DFT-LDA run on tetragonal Zr2Si (I4/mmm) (remark: doubtful: it includes the strain energy of another functional's geometry) finished: energy difference ΔE with respect to the I4/mcm phase = 71.45 meV/atom
HSE06+D3(BJ) run on SiS2 (P63/mmc) (remark: doubtful: it includes the strain energy of another functional's geometry) finished: energy difference ΔE with respect to the I4/mcm phase = 528.8 meV/atom
RPA@r2SCAN run on tetragonal CoGe2 (P42/mnm) finished: energy difference ΔE with respect to the I4/mcm phase = 100.7 meV/atom
HSE03 run on TlSe-type In0.5Ga0.5Se, starting from the I4cm structure (remark: doubtful: it includes the strain energy of another functional's geometry) finished: energy difference ΔE with respect to the I4/mcm phase = -33.16 meV/atom
OFR2 run on monoclinic ordered In0.5Al0.5S (C2/m) (remark: doubtful: it includes the strain energy of another functional's geometry) finished: energy difference ΔE with respect to the I4/mcm phase = 52.96 meV/atom
HSE06 hybrid DFT run on hexagonal CoSi2 (P6/mmm) (remark: doubtful: it includes the strain energy of another functional's geometry) finished: energy difference ΔE with respect to the I4/mcm phase = 808.2 meV/atom
r2SCAN+rVV10 run on 1T-SnSe2 (P-3m1) finished: energy difference ΔE with respect to the I4/mcm phase = -213.1 meV/atom
rigid-ion Morse (force field) run on cubic BaZrO3 (Pm-3m), starting from the Pm-3m structure finished: energy difference ΔE with respect to the I4/mcm phase = 0 meV/atom
RPA@r2SCAN run on hexagonal Hf2Si (P-62m) finished: energy difference ΔE with respect to the I4/mcm phase = 74.73 meV/atom
N12-SX run on tetragonal Al2Cu (I4/mmm) (remark: doubtful: it includes the strain energy of another functional's geometry) finished: energy difference ΔE with respect to the I4/mcm phase = 46.09 meV/atom
r2SCAN meta-GGA run on Zr2Sn (P63/mmc) finished: energy difference ΔE with respect to the I4/mcm phase = -30.53 meV/atom
r2SCAN-L run on orthorhombic Ca2Ag (Pnma) (remark: doubtful: it includes the strain energy of another functional's geometry) finished: energy difference ΔE with respect to the I4/mcm phase = 21.57 meV/atom
SCAN+rVV10 run on FeGe2 (P42/mnm) finished: energy difference ΔE with respect to the I4/mcm phase = 65.18 meV/atom